First-principles data

Task: estimate the DFT-PBEsol result for Zr randomly substituted for Ru in ruthenium metal (Ru) (P6_3/mmc) (6.2 defects per 100 lattice sites).
Answer: typical nearest-neighbour Zr–Zr separation 3.55 Å, typical nearest-neighbor distance from Zr to Ru 2.66 Å and typical nearest-neighbour Ru–Ru separation 2.60 Å

Task: estimate the DFT-PBEsol result for randomly placed Zr atoms on Sc sites in Al3Sc (Pm-3m) (5.8 per 100 lattice sites, or 23% of the Sc sites).
Answer: typical nearest-neighbour Zr–Zr separation 4.06 Å, typical nearest-neighbor distance from Zr to Sc 4.07 Å, typical nearest-neighbor distance from Zr to Al 2.88 Å, typical nearest-neighbour Sc–Sc separation 4.07 Å, typical nearest-neighbor distance from Sc to Al 2.87 Å and typical nearest-neighbour Al–Al separation 2.87 Å